First-principles data

C5FeO5 [C2/c], at 3 GPa by r²SCAN+rVV10 -> CBM effective mass 3.24 m_0
GaAl2Sb3 [P3m1] by SevenNet-l3i5 (machine-learned potential) -> average volume per atom 30 Å^3/atom
hexagonal molybdenum disilicide, +1.6% biaxial strain in the (10-10) plane, other dimensions held by PET-OMat-S+D3(BJ) (machine-learned potential) -> strain energy per atom 11.18 meV atom⁻¹, average in-plane stress (tensile positive) 8.130 GPa
niobium disulphide [R-3m], +3% uniaxial strain along [1-100] by r²SCAN+D3(BJ) -> unit cell dimension a 3.440 Å, lattice parameter c 18.05 Å, density 4.309 g/cm3, average nearest-neighbor distance ⟨d_NN⟩ 2.475 Å, minimum distance from S to its nearest neighbors 2.475 Å, longest S bond length in the first coordination shell 2.490 Å; vs measured: unstrained NbS2 (rhombohedral, R3m): density = 4.4 g/cm³ (298 K)
Lu4Te3S4 [C2/m] by r²SCAN -> CBM effective mass 0.33 m_0
NaNCO [Cm], on the lattice of AgNCO by LDA+U -> CBM effective mass 0.67 m_0
CoPt7 [I4/mmm] by PET-OMat-S (machine-learned potential) -> Voigt–Reuss–Hill shear modulus 66.42 GPa, VRH Young's modulus 181.2 GPa, elastic constant C11 279.8 GPa, elastic constant C12 196.6 GPa, elastic constant C13 190.4 GPa, elastic constant C33 279.9 GPa
Ta4Mo3 [P6/mmm] by PET-MAD-S 1.6 (machine-learned potential) -> heat of formation -0.1 eV per atom